Simulation summary

Crystal & Symmetry & Method & Remark & Result \\
\hline
Mn2Ru3Al & Cmmm & DFT (r2SCAN) & - & resistivity times mean free path along worst axis 24.7 ×10⁻¹⁶ Ω m² \\
tetragonal SrIn$_{4}$ & I4/mmm, tetragonal & DFT (r2SCAN) & - & plasma frequency 3.93 eV; rms Fermi velocity 9.13 ×10⁵ m/s; resistivity times mean free path 31.2 ×10⁻¹⁶ Ω m²; lowest plasma frequency 2.59 eV; highest plasma frequency 4.45 eV; resistivity times mean free path along best axis 25.0 ×10⁻¹⁶ Ω m² \\
tetragonal BaIr$_{4}$In$_{6}$ & I$\bar{4}$2m, tetragonal & DFT (r2SCAN) & - & resistivity times mean free path along worst axis 34.4 ×10⁻¹⁶ Ω m² \\
tetragonal Sr$_{4}$As$_{2}$O & I4/mmm, tetragonal & r2SCAN+rVV10 & - & mean Bader basin volume (Sr) 19.9 Å³; mean Bader basin volume (As) 47.2 Å³; mean Bader basin volume (O) 15.8 Å³ \\
triclinic C$_{9}$H$_{11}$N$_{3}$O$_{2}$S & P$\bar{1}$, triclinic & r2SCAN+rVV10 & - & mean Bader charge (C) 0.32 e; mean Bader charge (H) 0.24 e; mean Bader charge (O) -1.20 e; mean Bader charge (N) -1.00 e; mean Bader charge (S) -0.13 e \\
triclinic C$_{8}$H$_{8}$HoNO$_{9}$ & P$\bar{1}$, triclinic & r2SCAN+rVV10 & - & nearest neighbours (H–O) 0.97 Å; nearest neighbours (N–H) 1.03 Å; nearest neighbours (H–C) 1.08 Å; nearest neighbours (C–O) 1.25 Å; nearest neighbours (C–C) 1.37 Å; nearest neighbours (Ho–O) 2.27 Å \\
orthorhombic Y$_{3}$Pt$_{4}$In$_{4}$ & Immm, orthorhombic & DFT (r2SCAN) & - & states at Fermi level with spin-orbit coupling 0.52 per eV per atom \\
C6H14F4HfN2O2 & C2/c & r2SCAN+rVV10 & - & distance to the next valence band 0.00 eV \\
rhombohedral SrPdAgIn & R3m, rhombohedral & DFT (r2SCAN) & metallic, and in good metals electrons carry most of the heat & bulk over shear modulus 2.27; longitudinal sound speed 3.37 km/s; transverse sound speed 1.77 km/s; mean sound speed 1.98 km/s; Debye temperature 201 K; minimum lattice thermal conductivity 0.45 W/(m K) \\
triclinic C$_{6}$H$_{12}$CaO$_{12}$S$_{2}$ & P$\bar{1}$, triclinic & r2SCAN+rVV10 & - & mean Bader basin volume (Ca) 11.8 Å³; mean Bader basin volume (H) 2.5 Å³; mean Bader basin volume (C) 10.4 Å³; mean Bader basin volume (O) 16.9 Å³; mean Bader basin volume (S) 5.0 Å³ \\
trigonal YGa$_{2}$Ge$_{2}$ & P$\bar{3}$m1, trigonal & DFT (r2SCAN) & - & plasma frequency 4.83 eV; rms Fermi velocity 8.67 ×10⁵ m/s; resistivity times mean free path 19.5 ×10⁻¹⁶ Ω m²; lowest plasma frequency 3.02 eV; highest plasma frequency 5.51 eV; resistivity times mean free path along best axis 15.4 ×10⁻¹⁶ Ω m² \\
tetragonal Ti$_{3}$FeNi$_{2}$ & P4/mmm, tetragonal & DFT (r2SCAN) & - & Curie temperature 426 K; mean field temperature 601 K; Curie Weiss temperature 601 K; magnon bandwidth 586 meV \\
monoclinic Ba$_{8}$Sn$_{2}$Bi & C2/m, monoclinic & DFT (r2SCAN) & - & states at the Fermi level 0.30 per eV per atom \\
rhombohedral CaY$_{3}$Ir$_{8}$ & R3m, rhombohedral & DFT (r2SCAN) & - & states at the Fermi level 0.74 per eV per atom \\
orthorhombic Y$_{3}$GeC & Cmcm, orthorhombic & DFT (r2SCAN) & - & magnetisation 0.13 T; spin polarisation at Fermi level 49 % \\
triclinic ScPS$_{4}$ & P$\bar{1}$, triclinic & r2SCAN+rVV10 & - & hole mass (at 6° from b) 1.1 m_e; hole mass (at 6° from the normal to the ab plane) 1.4 m_e; hole mass (at 2° from the normal to the bc plane) 2.7 m_e \\